{"compound": "t-phase Hf0.5Zr0.5O2 (P42/nmc) with 18.8% Tb (cation-site basis) and 4.69% compensating O vacancies (O-site basis)", "system": "stress-free, Hf13Zr13Tb6O61 SQS supercell, one configuration", "method": "r2SCAN+rVV10", "remark": "the tetragonal cell is distorted, and is tetragonal only on average; nearer to cubic than to tetragonal", "mean Tb charge state from Bader partitioning, positive for electron loss [e]": 2.22, "mean Hf charge state from Bader partitioning, positive for electron loss [e]": 2.73, "mean Zr charge state from Bader partitioning, positive for electron loss [e]": 2.69, "mean O charge state from Bader partitioning, positive for electron loss [e]": -1.37}